Compound; Symmetry; Method; Remark; Formation energy per atom [eV atom⁻¹]
ZnCu2GeSe2Te2; Fmm2, orthorhombic; HSE06; doubtful: it includes the strain energy of another functional's geometry; -0.37
Ti3MnFe2; P4/mmm; SCAN; doubtful: it includes the strain energy of another functional's geometry; -0.32
SnSrBa; P4/nmm, tetragonal; HSE06; doubtful: it includes the strain energy of another functional's geometry; -0.68
ordered Mo0.5W0.5SiC2; P3m1, trigonal; HSE06; -; 0.23